Simulation summary

Crystal; System; Method; Remark; Result
amorphous HfO2 with 6.7 OH per nm²; reaction O-H* + LaCp3 → O-La(C5H5)2* + CpH (LaCp3 = tris(cyclopentadienyl)lanthanum), 1.19 nm² cell, gas at 10 Pa; transition-state theory on ωB97M-V//r2SCAN+rVV10; "not checked against measurements; one patch of a glass that a learned potential made"; "Arrhenius activation energy of desorption of the gaseous product (250 °C) 0.44 eV; log10 of the rate constant of desorption of the gaseous product in s⁻¹ (250 °C) 12.1"
TiN (100), bare; "reaction [C4H9S]* + Y(MeCp)3 → MeCp* + [C4H9S]Y(MeCp)2 (Y(MeCp)3 = tris(methylcyclopentadienyl)yttrium) at a full inhibitor layer of butanethiol (bound by BuSH → C4H9S* + ½ H2; 5.6 per nm²), less one molecule per cell,, 1.78 nm² supercell"; optB88-vdW//r2SCAN+rVV10; "not checked against measurements; from a constrained structure, not a true saddle; its electronic state is in doubt; the reference layer relaxed to a lower form"; activation barrier (from the adsorbed state) 4.49 eV